Ge2CrMoTe6, two-dimensional crystal / PBE / net spin moment 0.6 μB per atom
antiperovskite Co3SnC (space group Pm-3m, #221), +1.2% isotropic strain within the (001) plane / PBE / net spin moment 0.4 μB per atom
Ti3CrCN3 (space group Cm, #8), uniaxial strain ε = -2% along [001] / PBEsol / net spin moment 0.2 μB per atom
Mn2PCl (space group P3m1), spins alternating (11-20) planes / PBEsol / net spin moment 0.0 μB per atom
K3CrO3 (space group I-43m) / PBE+U / net spin moment 0.0 μB per atom
ZrV3O8 (space group P-4m2, #115) / r2SCAN / net spin moment 0.2 μB per atom
KFeSnO4 (space group Pnma, #62) / r2SCAN / net spin moment 0.0 μB per atom
FeI3 (space group P63/mcm) / rev-vdW-DF2 / net spin moment 0.3 μB per atom